First-principles data

C11H15NO [P-1, no. 2] was studied in r2SCAN+rVV10, where its average Bader volume of C equals 9.9 Å³, its average Bader volume of H equals 6.4 Å³, its average Bader volume of O equals 16.8 Å³ and its average Bader volume of N equals 14.1 Å³.
Within r2SCAN+U, FeWO4 [Pbcn, no. 60] is found to have a splitting between the top valence band and the next same-spin band of 0.00 eV.
PaHIBr [R3m, no. 160] was studied in r2SCAN+rVV10, where its L* equals 40, its redness (a*) equals -2, its b* equals -9 and its C* equals 9.
Within r2SCAN, BaSm2CuO5 [Pnma] is found to have an E_f of -2.92 eV per atom.